fluorinated monoclinic HfO2(-111), with 18.3 F per nm², reaction Hf(C2H5)2* + F* + Zn(C2H5)2(g) → Hf(C2H5)3* + ZnF(C2H5)(g) at a top Hf atom (originally bonded to 6 F; already out on the surface, 6.3 Å from its lattice site), in a rebuilt form of the surface, 1.31 nm² cell
functional: RPBE//r2SCAN+rVV10
remark: not checked against measurements; the surface has many rebuilt forms, and lower ones may exist; the surface is metastable, as it has a lower form
reaction energy of the ligand's uptake: 1.51 eV

GaF₃(01-12) surface at its five-coordinated site, reaction Ga* + F* + NH3(g) → Ga(NH2)* + HF(g) at a top Ga atom (originally bonded to 5 F), 2.01 nm² slab cell
functional: r2SCAN+rVV10
remark: not checked against measurements
reaction energy of the ligand's uptake: -0.37 eV

SrF₂(111) surface, reaction Sr* + TMEDA(g) → Sr(TMEDA)* (TMEDA = tetramethylethylenediamine) at a top Sr atom (originally bonded to 7 F), 1.29 nm² slab cell
functional: r2SCAN+rVV10
remark: not checked against measurements
reaction energy of the ligand's uptake: -0.98 eV

ZnF2(110), reaction Zn* + F* + H2O(g) → Zn(OH)* + HF(g) at a top Zn atom (originally bonded to 5 F), 1.65 nm² cell
functional: rev-vdW-DF2//r2SCAN+rVV10
remark: not checked against measurements
reaction energy of the ligand's uptake: -0.03 eV

α-AlF₃(01-12) carrying one AlF₃ adspecies, reaction Al* + F* + CF3COOH(g) → Al(CF3COO)* + HF(g) at the added Al atom (originally bonded to 5 F), 1.92 nm² slab cell
functional: r2SCAN+rVV10
remark: not checked against measurements; a state may be metastable
reaction energy of the ligand's uptake: -0.20 eV

(100) HfF₄ with one additional HfF₄ unit, reaction Hf(NMe2)* + F* + HNMe2(g) → Hf(NMe2)2* + HF(g) at the added Hf atom (originally bonded to 6 F), 1.52 nm² slab cell
functional: ωB97M-V//r2SCAN+rVV10
remark: not checked against measurements
reaction energy of the ligand's uptake: 1.07 eV